Formula; Space group; Case; Method; Result
W4S5Te3; #6; at 3 GPa; PBE+D3(BJ); "largest W–ligand distance in the first coordination shell 2.709 angstrom; volumetric change -4.766 %"
intermetallic TaW6; #12; (001) in-plane biaxial strain of -2.4%; r2SCAN meta-GGA; "largest W–ligand distance in the first coordination shell 2.780 angstrom; ε⊥ (normal to the (001) plane) 2.009 %"
tungsten molybdenum selenide WMoSe4; #51; (100) in-plane biaxial strain of -1%; PBE+D3(BJ); "largest W–ligand distance in the first coordination shell 2.526 angstrom; ε⊥ (normal to the (100) plane) 0.408 %"
W4Se3Te5; #6; (001) in-plane biaxial strain of +1%; r²SCAN+D3(BJ); "largest W–ligand distance in the first coordination shell 2.868 angstrom; ε⊥ (normal to the (001) plane) -0.835 %"